DFT results

We ran r2SCAN ΔSCF on r2SCAN+rVV10 geometries on an N atom (in H2HfI2N; bonded to 2 H and Hf; accepting an H bond from O) of the adsorbed product of the step O-HfI3* + NH3 → O-HfI2(NH2)* + HI (earlier: HfI4 binds at O-H and loses I as HI) on α-cristobalite SiO2(101) with 4.9 single silanols per nm² (coverage 0.61 per nm²) (remark: not checked against measurements; the product may have lower forms) and found that its core-level N 1s binding-energy shift (relative to N bonded to 3 H in gaseous NH3) is -1.68 eV, its initial-state part of the N 1s shift (relative to N bonded to 3 H in gaseous NH3) is 0.71 eV and its final-state (screening) part of the N 1s shift (relative to N bonded to 3 H in gaseous NH3) is -2.39 eV.